Simulation summary

[r2SCAN+rVV10 with HSE06 band edges] Ag2GeTe2S (Cmc21), Te on Ge's site, in the growth that favours it most (remark: further charges may be stable): formation energy with the Fermi level at midgap = 0.77 eV
[r2SCAN with HSE06 band edges] orthorhombic-II HfO2, Li interstitial (Li_i), at the allowed chemical potentials that minimize its formation energy: formation energy with the Fermi level at midgap = 1.83 eV
[r2SCAN+rVV10 with HSE06 band edges] Ge2S3 (Pnma), substitutional Cl impurity at the S site (ClS), Wyckoff 4c, x = 0.18, y = 0.25, z = -0.0, in the chemical potential limit that most favors the defect (remark: further charges may be stable): formation energy with the Fermi level at midgap = 0.16 eV
[r2SCAN with HSE06 band edges] lanthanum arsenide LaAs2 (Cc), substitutional Ge impurity at the As site (GeAs), lattice site 4a (0.31 0.03 0.68), growth environment most favourable for its incorporation: formation energy with the Fermi level at midgap = 0.93 eV